Ca2Cu2Sn3 [#12]; r2SCAN meta-GGA; atomic volume 23 A^3/atom
Zr3Rh9Sn3Si2 [#189]; r2SCAN meta-GGA; atomic volume 16 A^3/atom
ScZrCuGa [#216]; r2SCAN meta-GGA; atomic volume 18 A^3/atom
CaLa2Cu [#123]; r2SCAN meta-GGA; atomic volume 33 A^3/atom